{"compound": "Pb2ZrTiO6", "space_group": "Amm2", "system": "-2.25% biaxial strain in the (001) plane, other dimensions held", "method": "DFT (PBE)", "computed band gap [eV]": 2.32}
{"compound": "Ge₅HfN₈", "space_group": "R3̄m, rhombohedral", "method": "DFT (PBEsol)", "remark": "doubtful", "computed band gap [eV]": 0.88}
{"compound": "CaSc₂Si₂O₈", "space_group": "P3̄c1, trigonal", "method": "HSE06 hybrid DFT", "computed band gap [eV]": 6.35}
{"compound": "RuNi", "space_group": "P4/mmm, tetragonal", "system": "-1.5% uniaxial deformation along [100]", "method": "BLYP", "computed band gap [eV]": 0.00}
{"compound": "Ga₃Al₄P₂As₅", "space_group": "Cm, monoclinic", "system": "biaxial ε∥ = -3%, (010) plane", "method": "HSE06@PBE", "computed band gap [eV]": 1.54}
{"compound": "cupric selenide", "space_group": "P4/nmm, tetragonal", "system": "+0.8% uniaxial deformation along [110]", "method": "PBE+D3(BJ)", "computed band gap [eV]": 0.00}
{"compound": "rutile germanium oxide", "space_group": "P4₂/mnm, tetragonal", "system": "biaxial ε∥ = +1%, (001) plane", "method": "HSE06@PBE", "computed band gap [eV]": 3.32, "measured": "unstrained GeO2 (rutile, P42/mnm): band gap = 4.6 eV"}
{"compound": "W₂MoSi₆", "space_group": "C222, orthorhombic", "system": "+4.5% uniaxial deformation along [100]", "method": "HSE06 hybrid DFT", "computed band gap [eV]": 0.32}
{"compound": "high-temperature tetragonal niobyl phosphate", "method": "AM05", "computed band gap [eV]": 3.24}
{"compound": "scandium orthotantalate", "space_group": "Cmmm, orthorhombic", "system": "biaxial ε∥ = -1.2%, (001) plane", "method": "DFT (PBE)", "computed band gap [eV]": 2.58}
{"compound": "Cd₂SnSiO₆", "space_group": "R3, rhombohedral", "method": "HSE06 hybrid DFT", "computed band gap [eV]": 3.34}
{"compound": "Sc₂InGaO₆", "space_group": "P3̄m1, trigonal", "system": "biaxial ε∥ = -1%, (0001) plane", "method": "r2SCAN0", "computed band gap [eV]": 5.06}